Computed values

PBEsol run on KPS3 (No. 71) finished: calculated band-gap energy = 1.49 eV
SG4 run on Cu4Au5 (No. 139) finished: calculated band-gap energy = 0.00 eV
PBEsol0+SOC run on Zn5Cd2O7 (No. 160) finished: calculated band-gap energy = 1.64 eV
BEEF-vdW run on In3LiSc3Si2 (No. 189) finished: calculated band-gap energy = 0.00 eV
PBEsol0 run on B2AsN (No. 115) finished: calculated band-gap energy = 1.25 eV
PBEsol+DMFT run on VCa2O4 (No. 227) finished: calculated band-gap energy = 0.56 eV
PBE0@PBE run on calcium oxide (CaO) finished: calculated band-gap energy = 6.36 eV [expt.: band gap 7.09 eV (rock-salt)]
PBEsol run on SiC (Pnnm), at 3 GPa (remark: doubtful: the gap is so narrow that the bands may be crossed or inverted) finished: calculated band-gap energy = 0.12 eV [expt.: SiC (6H, P63mc) at ambient pressure: band gap 3.03 eV (0 K, indirect)]
LDA run on Na2FrAsSe4 (No. 121) finished: calculated band-gap energy = 1.10 eV
TM run on AlGa2ScN4 (No. 10), fixed ScIn2AlN4 cell finished: calculated band-gap energy = 0.84 eV
r2SCAN+D3(BJ)-ATM run on Zn4CdSe4Te (No. 8) finished: calculated band-gap energy = 1.37 eV
optB88-vdW run on AgPtY (No. 63) finished: calculated band-gap energy = 0.00 eV